Calculated properties

Formula, Case, Functional, Remark, Result
SiH₃Cl on clean Ir(111), "coverage 0.98 per nm², reacted: split into SiCl (on Ir) and 3 × H (on Ir), 3 Si-H bonds opened", r²SCAN+rVV10, -, nonlocal dispersion component of E_ads -0.38 eV
"InMe3 adsorbed on fluorinated rutile SnO2(110), with 4.7 terminal F and 4.7 bridging F per nm²", "coverage 0.78 per nm², reacted: split into InC2H6 (on F) and CH3 (on F), 1 In-C bond opened", r²SCAN+rVV10, "electrons probably enter the slab's conduction band, so it's sensitive to the cell and method", nonlocal dispersion component of E_ads -0.37 eV
acetic acid adsorbed on bare wurtzite ZnO(10-10), "coverage 0.75 per nm², reacted: split into C2H3O2 (on Zn) and H (on O), 1 O-H bond opened", r²SCAN+rVV10, -, nonlocal dispersion component of E_ads -0.22 eV
HCl on clean monoclinic ZrO₂(1̄11), "coverage 0.75 per nm², reacted: split into Cl (on Zr) and H (on O), 1 Cl-H bond opened", r²SCAN+rVV10, -, nonlocal dispersion component of E_ads -0.22 eV
"Mo(C₆H₆)₂-adsorbed hydroxylated anatase TiO₂ (001) surface, 4.7 terminal OH groups/nm²", "coverage 0.78 per nm², intact", r²SCAN+rVV10, "the gap nearly closes, so it's sensitive to the cell and method; the real surface's reconstruction is left out", nonlocal dispersion component of E_ads -0.50 eV
MoOCl₄ on clean Mo(110), "coverage 0.89 per nm², reacted: split into MoOCl (on Mo) and 3 × Cl (on Mo), 3 Mo-Cl bonds opened", r²SCAN+rVV10, -, nonlocal dispersion component of E_ads -0.91 eV
SnCl₄ adsorbed on Ru(0001)-(2×2)-O with 0.25 ML O in hcp hollows, "coverage 0.99 per nm², reacted: split into SnCl3 (on O and Ru) and Cl (on Ru), 1 Sn-Cl bond opened", r²SCAN+rVV10, -, nonlocal dispersion component of E_ads -0.92 eV
Br₂ adsorbed at the bare (100) facet of TiN, "coverage 0.86 per nm², reacted: split into 2 × Br (on Ti), 1 Br-Br bond opened", r²SCAN+rVV10, -, nonlocal dispersion component of E_ads -0.27 eV
"CF adsorbed on Si(100)-(2×1), with one H on each dimer atom", "coverage 0.85 per nm², reacted: its C on 2 Si, inserted into a surface bond, and in the surface 1 Si-Si bond opened", r²SCAN+rVV10, -, nonlocal dispersion component of E_ads -0.11 eV
adsorbed OH on a bare β-Ga₂O₃ (010) surface, "coverage 0.73 per nm², intact", r²SCAN+rVV10, "the gap nearly closes, so it's sensitive to the cell and method; the surface is metastable, as it has a lower form", nonlocal dispersion component of E_ads -0.08 eV; ΔE_ZPE on adsorption 0.17 eV; largest harmonic wavenumber of the adsorbed species 3686 cm⁻¹
GeH₄ on clean Ta(110), "coverage 0.81 per nm², reacted: split into GeH (on Ta) and 3 × H (on Ta), 3 Ge-H bonds opened", r²SCAN+rVV10, -, nonlocal dispersion component of E_ads -0.31 eV
SiH4 adsorbed on bare Ti(0001), "coverage 0.84 per nm², reacted: split into SiH (on Ti) and 3 × H (on Ti), 3 Si-H bonds opened", r²SCAN+rVV10, the slab's magnetism is unchecked; the slab's magnetism is probably much exaggerated, nonlocal dispersion component of E_ads -0.25 eV